Calculated properties

single Ag adatom at a square-microfacet (A-type) step on the Ti(0001) surface by PBEsol (remark: the same calculation in r2SCAN+rVV10 missed its lab check on metal adatoms) → adsorption energy at the step's foot, from the free atom (negative if bound) -3.653 eV
a single Ta adatom at an A step (with a square microfacet) of Pd(111) by RPBE (remark: the same calculation in r2SCAN+rVV10 missed its lab check on metal adatoms; the adatom is metastable, as it's lower once it enters or rearranges the surface; the slab's magnetism may be an artefact) → adsorption energy at the step's foot, from the free atom (negative if bound) -8.140 eV